hydroxylated (111) surface of bixbyite-type Y2O3 with a bridging OH coverage of 3.1 nm⁻², surface Y atom (bonded to 5 O, and to O of the adsorbate; 1.3 Å below the adsorbate-free surface's top heavy atom; one of 2 alike) beside the adsorbed product of the step O-H* + MoO2Cl2 → O-MoO2Cl* + HCl, coverage 0.52 per nm² by r2SCAN ΔSCF on r2SCAN+rVV10 geometries (remark: its lab check passed, but had no case like this; its calibration, in a metal, may not carry over; the product may have lower forms; less sure for a transition metal in a compound) -> binding energy Eb of the yttrium 3d5/2 level with respect to the vacuum level of the surface without adsorbates (calibrated to one measured line) 160.11 eV